Simulation summary

According to SevenNet-0 (machine-learned potential), a two-dimensional crystal of Hf₂S₄SeTe₃Zr₂ has an energy of mixing from HfZrS2Se2 and HfZrS2Te2 as such sheets of -8.911 meV/atom.